First-principles data

| Crystal | Space group | System | Functional | Result |
|---|---|---|---|---|
| ordered GaAs$_{0.2}$Sb$_{0.8}$ | R3m | point defect Te$_{\mathrm{Sb}}$ (site 1 of 4), 6.25% Te substitution | PBEsol | mean density of states in a window of roughly ±0.4 eV centred on E$_F$ 0.093 states/eV per atom |
| Co$_9$Cu$_5$ | P3m1 | point defect Fe$_{\mathrm{Co}}$ (site 9 of 9), 3.7% Fe substitution | PBEsol | mean density of states in a window of roughly ±0.4 eV centred on E$_F$ 0.878 states/eV per atom; spin polarization near the Fermi level -51.32 %; net spin magnetisation per cell 42.67 Bohr magnetons; highest spin moment of any atom 2.491 Bohr magnetons |
| HfSn2S6 | - | sheet | HSEsol | theoretical E$_g$ 1.85 eV |
| (11$\bar{2}$0) InGaS$_3$ surface | R3c | 12.9 Å slab | PET-OMat-S (machine-learned potential) | surface energy σ -0.09 J m-2 |